Calculated properties

With transition-state theory on r2SCAN+rVV10, we obtain for the reaction Hf(NO3)4 → HfN4O12* (with its ring open) at a full inhibitor layer of acetic acid (bound by AcOH → C2H3O2* + ½ H2; 7.6 per nm²) on bare (0001) face of ruthenium (10 Pa gas pressure, 1.57 nm² cell) (remark: not checked against measurements; a product has no bond to the surface, and might desorb; an inhibitor lifts off the surface, over an unknown barrier; includes a rearrangement of the surface; the adsorbed precursor is ionized, so this holds only at about one per cell; the inhibitors move aside, over an unknown barrier; with estimated vibrations) a log10 of the site-normalized net reaction rate in s⁻¹ at 150 °C, with competing channels neglected of 1.9, a log10 of the site-normalized net reaction rate in s⁻¹ at 250 °C, with competing channels neglected of 1.1 and a log10 of the site-normalized net reaction rate in s⁻¹ at 350 °C, with competing channels neglected of 0.7.
With a collision-limit estimate on ωB97M(2)//PBE0-D3(BJ), we obtain for the gas-phase reaction Ca(NMe2)2 → Ca(NMe2) + NMe2 (remark: not checked against measurements) a log10 k_∞ (s⁻¹), upper bound, 200 °C of -8.7, a log10 k_∞ (s⁻¹), upper bound, 300 °C of -3.9 and a log10 k_∞ (s⁻¹), upper bound, 400 °C of -0.5.
Calculations on gaseous SnMe2(SiH3) (name: dimethyl(silyl)tin) with binary-encounter-Bethe (BEB) theory on Hartree-Fock orbitals with an ωB97M-V threshold (remark: not checked against measurements) yield a peak value of the total electron ionisation cross-section Q_ion of 14.9 Å² and an electron energy at the ionization cross section maximum of 61 eV.
Calculations on Al_5 adsorbed on F-covered α-cristobalite SiO2(101) (4.9 F/nm²) (minimum-energy configuration found, non-reacted with the surface) with rev-vdW-DF2 (remark: the same calculation in r2SCAN+rVV10 missed its lab check; rests on an intact structure that is metastable against reacting with the surface; the flat form isn't level) yield a −E_form per atom of the adsorbed cluster, relative to isolated adatoms (positive = stable) of 1.52 eV, a dissociation energy for loss of one atom as an isolated adatom of 2.32 eV, an E_form per atom (vs. bulk metal) of 1.58 eV, a per-atom atomisation energy of the adsorbed cluster into gas-phase atoms, leaving the clean slab of 1.77 eV and an energy to split into supported clusters of 3 and 2 atoms of 2.88 eV.
With HSE06 on r2SCAN geometries, we obtain for the O atom (of those within 4 Å) whose 1s level changes most at an O vacancy holding one H (charge -1; with two electrons trapped on metals) in amorphous In-Zn oxide (In:Zn = 2:1) (remark: such values missed their lab check; a learned potential made the glass; most sites may ionize in a larger cell; some sites aren't minima in HSE06; most sites include a lasting rearrangement of the glass; most sites are probably less stable than at charge +1) a 4-site mean of the magnitude of C_Q = eQV_zz/h for O-17 of 3.93 MHz, a 4-site minimum of the magnitude of C_Q = eQV_zz/h for O-17 of 2.95 MHz, a 4-site maximum of the magnitude of C_Q = eQV_zz/h for O-17 of 5.57 MHz and a 1σ variation over 4 sites in the unsigned ¹⁷O NMR quadrupolar coupling C_Q of 1.19 MHz.
Calculations on an F atom (bonded to Ti, and to Al of the surface) of intact adsorbed TiF4 on Al2O3 (amorphous, 7.2 surface OH per nm²) (coverage = 0.90/nm2) with r2SCAN ΔSCF on r2SCAN+rVV10 geometries (remark: its lab check passed, but had no case like this; one small patch, and a learned potential made the glass; the surface is metastable, as it has a lower form; partly dissociated, with a bond stretched by over 18%; a bond of the surface opens) yield a F 1s BE (vs. E_vac of the adsorbate-free surface, one-point calibration to experiment) of 690.04 eV.
With scalar-relativistic r2SCAN, we obtain for a single gas-phase pair of neutral Mn and Ta atoms (sign convention: + for a positive Ta end, state: lowest found) a dipole at 1.3 Å internuclear separation of -0.55 D, a dipole at 1.4 Å internuclear separation of -0.74 D, a dipole at 1.5 Å internuclear separation of -0.95 D, a dipole at 1.6 Å internuclear separation of -0.90 D, a dipole at 1.8 Å internuclear separation of -0.14 D and a dipole at 2 Å internuclear separation of 0.23 D.
With DFT (r2SCAN), we obtain for interstitial C in monoclinic HfO2 (space group P21/c) (charge +4, C1 symmetry, local vibrational mode: the highest of 4) (remark: its lab check passed, but had no case like this; the structure may be metastable in r2SCAN) a harmonic isotope shift ν(¹³C) − ν(¹²C) for substitution of the defect C atom of -34.3 cm^-1 and a ¹⁶O → ¹⁸O isotope shift of the harmonic frequency for an O atom 1.39 Å from the defect C atom of -5.4 cm^-1.
Calculations on an F atom (in HF, which has no bond to the surface; bonded to H; donating an H bond to O) of reacted hexafluorobutadiene (split into C4HF5 (with H from the slab, with no bond to the surface) and HF (with H from the slab, with no bond to the surface)) on O-terminated TiN(111) (1 ML of O on the sites of the next N layer, with H on one third of the O atoms) (coverage = 1.08/nm2) with r2SCAN ΔSCF on r2SCAN+rVV10 geometries (remark: not checked against measurements; an idealized termination; other products may be lower) yield a shift in fluorine 1s binding energy, referred to the vacuum level by adding the adsorbate-free surface's work function, from that of C-bonded F lying 1.35 Å from its heavy neighbor in C4F6 vapor of -4.82 eV, an initial-state part of the F 1s shift (relative to F bonded to C in gaseous C4F6, 1.35 Å from its heavy neighbour, after adding the adsorbate-free surface's work function) of -3.97 eV and a final-state (screening) part of the F 1s shift (relative to F bonded to C in gaseous C4F6, 1.35 Å from its heavy neighbour, after adding the adsorbate-free surface's work function) of -0.85 eV.
With B2GP-PLYP-D3(BJ)//ωB97X-D3(BJ), we obtain for electron-impact cracking of B(CF3)Cl2 gas to BCl2⁺ + CF3 + 2e⁻ (remark: not checked against measurements) a thermodynamic threshold (T = 0 K) of 11.50 eV.
Calculations on the reaction Hf* + 4 F* + 3 Si(CH3)3(OCH3)(g) → Hf vacancy + HfF(OCH3)3(g) + 3 SiF(CH3)3(g) at a top Hf atom (originally bonded to already come out onto the surface, 6.3 Å from its site, and has 6 F) on fluorinated m-HfO2(-111) with 18.3 F/nm² (rebuilt surface, 1.31 nm² simulation cell) with rev-vdW-DF2//r2SCAN+rVV10 (remark: r2SCAN+rVV10 missed its lab check on which materials etch; the surface has many rebuilt forms, and lower ones may exist; the surface is metastable, as it has a lower form) yield a net reaction energy per atom removed of 1.97 eV.
With r2SCAN + SOC, we obtain for BaNi2Ge2 (space group I4/mmm) (r2SCAN structure) a resistivity–mean free path product for transport along a, constant-λ approximation of 10.7 ×10⁻¹⁶ Ω m², a c-axis ρ₀λ figure of merit in the constant-mean-free-path approximation of 30.6 ×10⁻¹⁶ Ω m² and a ρλ (constant λ, from direction-averaged σ) of 13.7 ×10⁻¹⁶ Ω m².
Calculations on Cl solute atom at the Σ3 (112) symmetric tilt grain boundary about [1-10] in fcc Cu (solute on the Cu site 0.9 Å away from the interface plane, boundary area of 0.63 nm² per solute atom) with DFT (r2SCAN) (remark: this method missed its lab check) yield a segregation energy from substitutional solution in bulk copper (negative when the solute is bound) of -0.57 eV.
Calculations on the reaction In(CH3)3(g) → In(CH3)2* + CH3* (dissociative adsorption; In(CH3)2 goes to the As atom and CH3 to the Ga atom) at a threefold atom at the trench's edge and the dimer atom that it bears (bare Ga and bare As) on clean (001) surface of GaAs in the β2(2×4) structure (surface cell area 2.55 nm²) with r2SCAN+rVV10 (remark: not checked against measurements) yield a ΔE_ads before reaction (negative if bound) of -0.71 eV and a reaction energy relative to the separated reactants of -1.91 eV.
With hybrid DFT (HSE06), we obtain for Ta4AlC3 (space group P6_3/mmc, No. 194) (after r2SCAN structural relaxation) an average carrier speed at the Fermi level of 5.04 ×10⁵ m/s.
Calculations on benzaldehyde adsorbed on β-Si3N4(0001) with 6.0 F and 6.0 NH per nm² (molecular adsorption, coverage 0.67 nm⁻²) with rev-vdW-DF2//r2SCAN+rVV10 (remark: not checked against measurements) yield an energy of adsorption, negative when adsorption is favorable of -0.53 eV.
Calculations on interstitial Ti in ZrO2 (space group P42/nmc) with DFT (r2SCAN) (remark: this charge state isn't settled) yield a Ti–O nearest-neighbour bond length for charge +2 of 2.08 Å, a Ti–O nearest-neighbour bond length for charge +1 of 2.13 Å and a Ti–O nearest-neighbour bond length for charge 0 of 2.15 Å.
With harmonic transition-state theory on r2SCAN+rVV10//rev-vdW-DF2, we obtain for the elementary step MoO2Br2* → MoO2Br* + Br* on CH3-covered Mo(110) with 7.1 preadsorbed CH3 per nm² (1.12 nm² surface supercell) (remark: the same calculation in rev-vdW-DF2 missed its lab check on clean surfaces' barriers; only an estimate, as no saddle converged; may be too fast, as any rise to the separated fragments isn't counted) a 200 °C forward rate constant, log10(k/s⁻¹) of 5.3, a 300 °C forward rate constant, log10(k/s⁻¹) of 6.5, a 400 °C forward rate constant, log10(k/s⁻¹) of 7.4 and a log10(reaction probability per collision from the gas) at 300 °C, site blocking by the layer ignored of 0.0.
Calculations on the reaction GeH4(g) + H* → GeH3* + H2(g) (exchange with a surface group; the two bonds swap partners) at a surface Si atom on H-covered Si(001)-2×1, strained by +3.0% in its plane (surface cell area 2.51 nm²) with transition-state theory on RPBE//r2SCAN+rVV10 (remark: not checked against measurements; a lower path may exist) yield a log10 r (r in s⁻¹ per free site), from the gas phase at 1 Torr and 400 °C of -16.2, a log10 r (r in s⁻¹ per free site), from the gas phase at 1 Torr and 600 °C of -11.5, a log10 r (r in s⁻¹ per free site), from the gas phase at 1 Torr and 800 °C of -8.5 and a log10 r (r in s⁻¹ per free site), from the gas phase at 1 Torr and 1000 °C of -6.5.
With B2GP-PLYP-D3(BJ)//ωB97X-D3(BJ), we obtain for the gas-phase dissociative ionization e⁻ + ZrCp2Cl2 → ZrCpCl2 + Cp⁺ + 2 e⁻ (remark: not checked against measurements) a thermodynamic threshold (T = 0 K) of 12.17 eV.
Calculations on an In atom (bonded to 4 O; to 5 O without the defect; 1.60 Å from the defect) at an O vacancy (charge +2; the missing O was bonded to 1 In and 3 Zn; nearest metals In at 1.6 Å, Zn at 2.5 Å, Zn at 2.5 Å, Zn at 2.7 Å and Ga at 3.0 Å) in amorphous oxide with a metal composition of In:Ga:Zn = 1:1:4 with DFT (r2SCAN) (remark: not checked against measurements; a learned potential made the glass; without the cell's charged background, about 0.2 eV higher per unit of positive charge; with the core hole its sign may differ) yield an In 1s BE shift (initial state only) vs. mean In BE of the defect-free film of 0.46 eV and an initial-state In 1s core-level binding energy shift relative to the same atom in the defect-free structure of 0.39 eV.
Calculations on an O atom (neighbours Ga at 1.86 Å (which has 3 O), Zn at 1.93 Å (4 O), In at 2.15 Å (5 O); 2.1 Å from the defect) at an O vacancy (charge 0; the missing O was bonded to 3 Ga; nearest metals Ga at 1.7 Å, Ga at 1.9 Å, Ga at 2.4 Å, Ga at 2.8 Å and Zn at 3.3 Å) in a-InGaZnO4 model prepared by cooling at 3 K/ps with LAK ΔSCF on r2SCAN geometries (remark: not checked against measurements; a learned potential made the glass) yield a XPS chemical shift ΔE_b of the O 1s level relative to its mean in the defect-free film of -0.41 eV.
Calculations on Al_6 on graphene (non-reacted adsorption configuration) with rev-vdW-DF2 (remark: the same calculation in r2SCAN+rVV10 missed its lab check; the program warned about an electronic state) yield an energy of the heaped or upright form less the flat-lying form of -0.45 eV.
Calculations on the uncharged aqueous species [CoCl2(OH)(H2O)3] (singlet octahedral complex) with ωB97M-V/SMD//B3LYP-D4 with no outer waters (remark: a closed shell was kept, though an open one is lower) yield an IAO charge on Co of 1.32 e, an IAO charge per coordinated Cl (avg.) of -0.60 e, an average intrinsic atomic orbital (IAO) charge per coordinated water molecule of 0.15 e, a q_IAO(OH ligand) of -0.57 e and a partial charge on the most positive H atom from intrinsic atomic orbital analysis of 0.440 e.